DFT results

HfTaN2 (space group P-6m2), P substituting for N, 1 in 18
functional: PET-MAD-S 1.6 (machine-learned potential)
substitutional energy: 3.72 eV

LiFeP (space group P4/nmm), substitutional Mo on the Fe site (MoFe), substitution level 1/8
functional: DFT (PBEsol)
remark: doubtful
substitutional energy: 1.21 eV

Hf2CuZnSi4 (space group P-4m2), substitutional Cd on the Zn site (CdZn), substitution level 1/4
functional: MACE-MPA-0 (machine-learned potential)
substitutional energy: 1.13 eV

Mo3CrN4 (space group P-6m2), substitutional Cu on the Cr site (CuCr), substitution level 1/4
functional: MACE-MPA-0 (machine-learned potential)
substitutional energy: 2.06 eV

rhombohedral BFO, substitutional Ti on the Fe site (TiFe), substitution level 1/6
functional: DFT (PBEsol)
substitutional energy: -4.80 eV

InGa2Al3As6 (space group Pm), Zn substituting for Ga (site 1 of 2), 1 in 4
functional: DFT (PBEsol)
remark: doubtful
substitutional energy: 0.76 eV

HfNb3C2N2 (space group P-6m2), O substituting for N, 1 in 8
functional: r2SCAN meta-GGA
substitutional energy: -1.63 eV

ordered Cd0.5Mg0.5S (space group P3m1), substitutional In on the Cd site (InCd), substitution level 1/9
functional: DFT (PBEsol)
substitutional energy: 1.08 eV

8H-zinc(II) sulfide (space group P63mc), substitutional Cl on the S site (ClS) (site 2 of 4), substitution level 1/24
functional: DFT (PBE)
substitutional energy: 1.58 eV

ordered Sc0.6Al0.4N (space group C2/m), substitutional Y on the Sc site (YSc) (site 2 of 2), substitution level 1/9
functional: SCAN
remark: doubtful: it includes the strain energy of another functional's geometry
substitutional energy: 1.28 eV

ordered LiZnAs0.25P0.75 (space group P-43m), substitutional Al on the Zn site (AlZn), substitution level 1/8
functional: PET-MAD-S 1.6 (machine-learned potential)
substitutional energy: 0.23 eV

Si5C3Ge2 (space group Cm), substitutional Bi on the Si site (BiSi) (site 5 of 5), substitution level 1/15
functional: r2SCAN+D3(BJ)
remark: doubtful: it includes the strain energy of another functional's geometry
substitutional energy: 2.22 eV

hexagonal chromium disilicide, substitutional P on the Si site (PSi), substitution level 1/18
functional: DFT (PBE)
substitutional energy: 0.84 eV

ordered Ge0.125Si0.875 (space group Amm2), substitutional In on the Ge site (InGe), substitution level 1/4
functional: r2SCAN meta-GGA
remark: doubtful
substitutional energy: 1.27 eV

YSi2NbO8 (space group I-4), substitutional F on the O site (FO) (site 1 of 2), substitution level 1/16
functional: SevenNet-0 (machine-learned potential)
substitutional energy: -0.53 eV

2H-tungsten(IV) selenide, substitutional S on the Se site (SSe), substitution level 1/16
functional: PET-OMat-S+D3(BJ) (machine-learned potential)
substitutional energy: -0.58 eV

NbWS2Se2 (space group P-6m2), substitutional Bi on the W site (BiW), substitution level 1/4
functional: PBE+D3(BJ)
substitutional energy: 4.30 eV

fcc gold, substitutional Pd dopant (PdAu), substitution level 1/27
functional: DFT (PBEsol)
remark: doubtful
substitutional energy: -0.46 eV

Sn2Si3C4Ge (space group P3m1), P substituting for C (next to 3 Si and 1 Sn), 1 in 16
functional: MACE-MPA-0 (machine-learned potential)
substitutional energy: -0.67 eV

MoCSi (space group I4mm), substitutional As on the C site (AsC), substitution level 1/9
functional: r2SCAN meta-GGA
substitutional energy: -1.93 eV

ordered Mg0.5Zn0.5S0.75Se0.25 (space group P3m1), substitutional Cl on the Se site (ClSe), (0001) biaxial strain ε_∥ = +1.6% (ordered-cell indexing), 1 of 4 sublattice sites
functional: AM05
remark: doubtful: it includes the strain energy of another functional's geometry
substitutional energy: 1.26 eV

HfMoC2 (space group P-3m1), substitutional Na on the Hf site (NaHf), substitution level 1/9
functional: DFT (PBE)
substitutional energy: 3.50 eV

PbCdSSe (space group P3m1), substitutional Ag on the Cd site (AgCd), substitution level 1/9
functional: DFT-LDA
remark: doubtful: it includes the strain energy of another functional's geometry
substitutional energy: 1.10 eV

Pb2AlTaO6 (space group P4/mmm), substitutional N on the O site (NO) (next to 1 Al and 1 Ta), substitution level 1/18
functional: DFT (PBE)
substitutional energy: 4.97 eV

TaMoSe4 (space group P-6m2), substitutional Bi on the Ta site (BiTa), substitution level 1/4
functional: rev-vdW-DF2
substitutional energy: 3.95 eV

InGaAl4As6 (space group P2), substitutional S on the As site (SAs) (next to 4 Al), substitution level 1/12
functional: SevenNet-0 (machine-learned potential)
substitutional energy: -0.49 eV

SrAlSi (space group P-6m2), substitutional Bi on the Si site (BiSi), substitution level 1/8
functional: DFT (PBEsol)
substitutional energy: 0.58 eV

PaIr3 (space group P4/mmm), Ru substituting for Ir (site 2 of 2), under +2.4% of biaxial strain in the (001) plane, 1 in 24
functional: DFT (PBEsol)
substitutional energy: 0.55 eV

GaAl2N3 (space group P2), S substituting for N (next to 2 Al and 2 Ga), 1 in 12
functional: PBEsol+D3
remark: doubtful: it includes the strain energy of another functional's geometry
substitutional energy: 3.13 eV

zinc tin diphosphide (space group P-4m2), substitutional Ge on the P site (GeP), substitution level 1/16
functional: DFT (PBEsol)
remark: doubtful: it includes the strain energy of another functional's geometry
substitutional energy: 1.14 eV

alpha-SnO (space group P4/nmm), Cu substituting for Sn, 1 in 16
functional: r2SCAN+rVV10
substitutional energy: 1.79 eV

NbWSe4 (space group P-6m2), substitutional Sb on the W site (SbW), substitution level 1/4
functional: optB88-vdW
remark: doubtful: it includes the strain energy of another functional's geometry
substitutional energy: 3.44 eV